DFT results

Crystal  System  Functional  Remark  Result
B diffusion along the Σ5 (001) twist grain boundary in fcc Ir  -  GGA-PBEsol  the same calculation in r2SCAN missed its lab check; may depend on the cell's width  barrier to interstitial diffusion of B along [310] 1.72 eV
B transport along the coincidence interface of Rh(111) with TaN(0001) of WC type, N-terminated  matched at 16:13 surface cells, rotated by 13.9°, TaN strained by 1.5% and 1.5%  r²SCAN  this method missed its lab check; an idealized interface  barrier to interstitial diffusion of B along [-101] 1.55 eV; barrier to interstitial diffusion of B along [1-21] 1.55 eV
B diffusion along the Ru(0001)/Ti-terminated TiN(111) coincidence interface  matched at 16:13 surface cells, rotated by 13.9°, TiN strained by 0.3% and 0.3%  GGA-PBEsol  the same calculation in r2SCAN missed its lab check; an idealized interface  barrier to interstitial diffusion of B along [2-1-10] 2.07 eV; barrier to interstitial diffusion of B along [01-10] 2.07 eV
intragranular diffusion of B in bulk Mo  -  r²SCAN  this method missed its lab check  activation energy for interstitial B migration 1.28 eV